compound & case & functional & remark & binding energy E$_{b}$ of the hafnium 4f7/2 level with respect to the vacuum level of the surface without adsorbates (calibrated to one measured line) [eV] \\
\hline
clean monoclinic HfO$_{2}$(001) slab & surface Hf atom (bonded to 5 O, and to 2 Cl of the adsorbate; 0.8 Å below the adsorbate-free surface's top heavy atom) beside intact adsorbed TaCl5, at a coverage of 0.95/nm² & HSE06 ΔSCF on r²SCAN+rVV10 geometries & its lab check passed, but had no case like this; the surface is metastable, as it has a lower form; its calibration, in a metal, may not carry over; at best metastable, as a reacted form is lower; less sure for a transition metal in a compound & 22.32 \\